MgLaPd$_2$Ga [I$\bar{4}$m2], Ge on the Ga site, 1-in-5 replacement by DFT-PBEsol => mean density of states in a window of roughly ±0.4 eV centred on E$_F$ 0.599 states/eV per atom
V$_2$Ru [Cmcm], (001) surface plane, d$_{slab}$ = 8.4 Å by DFT-PBEsol => mean density of states in a window of roughly ±0.2 eV centred on E$_F$ 1.078 states/eV per atom
VPd3 [Pm-3m], Pb substituting for V, 12.5% Pb by DFT-PBEsol (remark: not the ground state) => lattice constant a 3.863 angstrom, ⟨d⟩ from the doped site to its 12 NNs 2.820 angstrom, ΔV$_{atom}$/V$_{atom}$ 1.998 %
CoPt$_5$ [P4/mmm], (101) surface plane, d$_{slab}$ = 10.6 Å by SOGGA => magnetization M 0.5 μB/atom